formula & system & method & remark & computed band gap of the pristine host [eV] \\
\hline
F-43m ZnTe containing 5.6×10²⁰ cm⁻³ of N_Te defects (3.12% of Te sites) & without spin-orbit coupling, r2SCAN+rVV10 cell size and shape kept as before doping, periodically spaced neutral dopants & LAK on r2SCAN geometries & not checked against measurements & 2.136 \\